Calculations on an In atom (bonded to 6 O; 2.83 Å from the defect) at interstitial H (charge +1; as a hydroxyl; nearest metals Ga at 2.5 Å, In at 2.7 Å, In at 2.7 Å, In at 2.8 Å and Zn at 3.1 Å) in InGaZnO4 (amorphous, low density, 5.53 g/cm³) with HSE06 on r²SCAN geometries (remark: such values missed their lab check, which had only other elements; a learned potential made the glass) yield a ¹¹⁵In nuclear quadrupole coupling constant (C_Q) of 207 MHz.